Calculated properties

crystal & space group & functional & remark & result \\
\hline
ZnSe (zinc monoselenide) & R3m, No. 160 & r2SCAN meta-GGA & signs depend on the cell's orientation & electronic contribution to the electro-optic coefficient r33 -2.48 pm/V; electronic contribution to the electro-optic coefficient r13 1.10 pm/V; electronic contribution to the electro-optic coefficient r51 1.09 pm/V; electronic contribution to the electro-optic coefficient r22 -0.62 pm/V \\
CaBiO3 & R3, No. 146 & r2SCAN meta-GGA & signs depend on the cell's orientation & electronic contribution to the electro-optic coefficient r33 2.16 pm/V; electronic contribution to the electro-optic coefficient r41 0.00 pm/V; electronic contribution to the electro-optic coefficient r51 0.33 pm/V; electronic contribution to the electro-optic coefficient r13 0.26 pm/V; electronic contribution to the electro-optic coefficient r11 0.33 pm/V; electronic contribution to the electro-optic coefficient r22 -2.06 pm/V \\
rhombohedral beta-cuprous thiocyanate & - & r2SCAN meta-GGA & signs depend on the cell's orientation & electronic contribution to the electro-optic coefficient r33 3.18 pm/V; electronic contribution to the electro-optic coefficient r13 -1.95 pm/V; electronic contribution to the electro-optic coefficient r51 -1.18 pm/V; electronic contribution to the electro-optic coefficient r22 1.56 pm/V \\
In3AsTeSe2 & Cm & r²SCAN and r²SCAN+rVV10 & signs depend on the cell's orientation & electronic contribution to the electro-optic coefficient r42 4.68 pm/V; electronic contribution to the electro-optic coefficient r23 4.45 pm/V; electronic contribution to the electro-optic coefficient r53 2.83 pm/V; electronic contribution to the electro-optic coefficient r31 2.86 pm/V; electronic contribution to the electro-optic coefficient r11 -3.44 pm/V; electronic contribution to the electro-optic coefficient r62 1.04 pm/V \\
Zn2SiSe4 & I-42m & r2SCAN meta-GGA & signs depend on the cell's orientation & electronic contribution to the electro-optic coefficient r41 -2.55 pm/V; electronic contribution to the electro-optic coefficient r63 -2.61 pm/V \\
TlSmP2Se6 & P21 & r²SCAN and r²SCAN+rVV10 & signs depend on the cell's orientation & electronic contribution to the electro-optic coefficient r22 -2.81 pm/V; electronic contribution to the electro-optic coefficient r61 -0.29 pm/V; electronic contribution to the electro-optic coefficient r12 -0.29 pm/V; electronic contribution to the electro-optic coefficient r63 0.16 pm/V; electronic contribution to the electro-optic coefficient r43 -0.62 pm/V; electronic contribution to the electro-optic coefficient r41 0.16 pm/V \\
sulvanite-type copper vanadium telluride & - & r²SCAN and r²SCAN+rVV10 & signs depend on the cell's orientation & electronic contribution to the electro-optic coefficient r41 1.08 pm/V \\
Tm(HCO2)3 & R3m & r2SCAN meta-GGA & signs depend on the cell's orientation & electronic contribution to the electro-optic coefficient r22 -0.84 pm/V; electronic contribution to the electro-optic coefficient r51 0.14 pm/V; electronic contribution to the electro-optic coefficient r33 0.26 pm/V; electronic contribution to the electro-optic coefficient r13 0.14 pm/V \\
P-copper(I) tetrathiomolybdate & - & r²SCAN and r²SCAN+rVV10 & signs depend on the cell's orientation & electronic contribution to the electro-optic coefficient r41 -1.31 pm/V; electronic contribution to the electro-optic coefficient r63 -0.85 pm/V \\
Ag2Ga2TeS3 & C2, No. 5 & r2SCAN meta-GGA & signs depend on the cell's orientation & electronic contribution to the electro-optic coefficient r32 -2.30 pm/V; electronic contribution to the electro-optic coefficient r43 -2.42 pm/V; electronic contribution to the electro-optic coefficient r52 -1.97 pm/V; electronic contribution to the electro-optic coefficient r63 -2.06 pm/V; electronic contribution to the electro-optic coefficient r41 -1.93 pm/V; electronic contribution to the electro-optic coefficient r22 -1.63 pm/V \\
ordered Hg0.25Cd0.75Te & P-4m2, No. 115 & r²SCAN and r²SCAN+rVV10 & signs depend on the cell's orientation & electronic contribution to the electro-optic coefficient r51 7.30 pm/V; electronic contribution to the electro-optic coefficient r13 7.14 pm/V \\
α-cuprous tetrachloroaluminate & - & r2SCAN meta-GGA & signs depend on the cell's orientation & electronic contribution to the electro-optic coefficient r63 0.52 pm/V; electronic contribution to the electro-optic coefficient r41 0.50 pm/V \\
ZnAs2 (zinc diarsenide) & I4_122, No. 98 & r2SCAN meta-GGA & signs depend on the cell's orientation & electronic contribution to the electro-optic coefficient r41 0.00 pm/V \\
CoAl3O6 & R3, No. 146 & r²SCAN and r²SCAN+U & signs depend on the cell's orientation & electronic contribution to the electro-optic coefficient r33 -2.20 pm/V; electronic contribution to the electro-optic coefficient r13 -0.03 pm/V; electronic contribution to the electro-optic coefficient r11 -0.72 pm/V; electronic contribution to the electro-optic coefficient r22 0.93 pm/V; electronic contribution to the electro-optic coefficient r41 0.00 pm/V; electronic contribution to the electro-optic coefficient r51 -0.03 pm/V \\
Na4SnSe4 & P-421c & r²SCAN and r²SCAN+rVV10 & signs depend on the cell's orientation & electronic contribution to the electro-optic coefficient r41 -2.29 pm/V; electronic contribution to the electro-optic coefficient r63 -2.25 pm/V \\
Sr2MgBiSb & Cmc2_1, No. 36 & r²SCAN and r²SCAN+rVV10 & signs depend on the cell's orientation & electronic contribution to the electro-optic coefficient r23 0.49 pm/V; electronic contribution to the electro-optic coefficient r42 0.47 pm/V; electronic contribution to the electro-optic coefficient r51 -0.49 pm/V; electronic contribution to the electro-optic coefficient r33 0.68 pm/V; electronic contribution to the electro-optic coefficient r13 -0.48 pm/V \\
CdBeSe2 & Pmn21 & r2SCAN meta-GGA & signs depend on the cell's orientation & electronic contribution to the electro-optic coefficient r23 -1.67 pm/V; electronic contribution to the electro-optic coefficient r42 -1.78 pm/V; electronic contribution to the electro-optic coefficient r51 1.20 pm/V; electronic contribution to the electro-optic coefficient r13 1.23 pm/V; electronic contribution to the electro-optic coefficient r33 -0.28 pm/V \\
SrCaTi2N4 & P4mm, No. 99 & r2SCAN meta-GGA & signs depend on the cell's orientation & electronic contribution to the electro-optic coefficient r51 -0.31 pm/V; electronic contribution to the electro-optic coefficient r13 -0.28 pm/V; electronic contribution to the electro-optic coefficient r33 -0.07 pm/V \\
BaCaZnP2 & Cmc21 & r²SCAN and r²SCAN+rVV10 & signs depend on the cell's orientation & electronic contribution to the electro-optic coefficient r33 1.43 pm/V; electronic contribution to the electro-optic coefficient r13 -0.04 pm/V; electronic contribution to the electro-optic coefficient r51 -0.04 pm/V; electronic contribution to the electro-optic coefficient r42 0.30 pm/V; electronic contribution to the electro-optic coefficient r23 0.29 pm/V \\
Te2SO4F6 & P2_12_12_1, No. 19 & r2SCAN meta-GGA & signs depend on the cell's orientation & electronic contribution to the electro-optic coefficient r41 -0.49 pm/V; electronic contribution to the electro-optic coefficient r63 -0.55 pm/V; electronic contribution to the electro-optic coefficient r52 -0.54 pm/V \\
Be2Ge2As3P & C2 & r2SCAN meta-GGA & signs depend on the cell's orientation & electronic contribution to the electro-optic coefficient r61 1.37 pm/V; electronic contribution to the electro-optic coefficient r12 1.34 pm/V; electronic contribution to the electro-optic coefficient r41 -1.05 pm/V; electronic contribution to the electro-optic coefficient r63 -1.06 pm/V; electronic contribution to the electro-optic coefficient r43 -1.00 pm/V; electronic contribution to the electro-optic coefficient r52 -1.05 pm/V \\
ZnGa2Se3S & P1, No. 1 & r2SCAN meta-GGA & signs depend on the cell's orientation & electronic contribution to the electro-optic coefficient r41 2.85 pm/V; electronic contribution to the electro-optic coefficient r52 2.85 pm/V; electronic contribution to the electro-optic coefficient r63 2.92 pm/V; electronic contribution to the electro-optic coefficient r51 -0.22 pm/V; electronic contribution to the electro-optic coefficient r43 0.25 pm/V; electronic contribution to the electro-optic coefficient r23 0.27 pm/V \\
ordered Zr0.5Ti0.5O2 & P2_12_12, No. 18 & r2SCAN meta-GGA & signs depend on the cell's orientation & electronic contribution to the electro-optic coefficient r52 -0.32 pm/V; electronic contribution to the electro-optic coefficient r41 -0.32 pm/V; electronic contribution to the electro-optic coefficient r63 -0.29 pm/V \\
BeO & F-43m & r2SCAN meta-GGA & signs depend on the cell's orientation & electronic contribution to the electro-optic coefficient r41 -0.08 pm/V \\